Calculated properties

crystal  case  functional  remark  result
α-cristobalite SiO2(101) with 4.9 single silanols per nm²  band of the bend of OH bonded to Si (mixed with the Si-O stretch of OH bonded to Si; motion of the slab's own bonds; one mode per cell) at the reacting site before the step O-H* + Si(nPr)Cl3 → O-SiCl3* + C3H8, 1.6 nm² cell  rev-vdW-DF2  not checked against measurements  infrared intensity (per cell, field normal to the surface) 11 km/mol
AlN(10-10) surface with each top-layer Al capped by one OH and each top-layer N by one H  band of the bend of NH bonded to three Al (mixed with the Mo-O stretch of O bonded to Mo; the highest in wavenumber of 3 such; one mode per cell) at the reacting site after the step O-H* + MoO2Cl2 → O-MoO2Cl* + HCl, cell covering 0.9 square nanometres  PBEsol  not checked against measurements; the product may have lower forms; rough, from few k-points  infrared intensity (per cell, summed over both in-plane directions) 3.0 km/mol
HfO2(-111) (monoclinic, hydroxylated, terminal OH 2.3/nm², bridging OH 2.3/nm²)  band of the C-C stretch of CH3 bonded to C (mixed with the C-C stretch of CH2 bonded to C and Si; one mode per cell) at the reacting site after the step O-H* + Si(nPr)Cl3 → O-Si(nPr)Cl2* + HCl, cell covering 1.3 square nanometres  rev-vdW-DF2  not checked against measurements; the product may have lower forms  infrared intensity (per cell, field normal to the surface) 0.0 km/mol
β-Si3N4(0001) covered with NH2 (6.0 nm⁻²) and NH (6.0 nm⁻²)  band of the twist of NH2 bonded to Hf and Si (mixed with the rock of NH2 bonded to Hf and Si; the 3rd highest in wavenumber of 3 such; one mode per cell) at the reacting site after the step N-H* + HfBr4 → N-HfBr3* + HBr, cell covering 1.5 square nanometres  PBEsol  not checked against measurements; the product may have lower forms; less sure, as it couples to atoms that were held  infrared intensity (per cell, field normal to the surface) 14 km/mol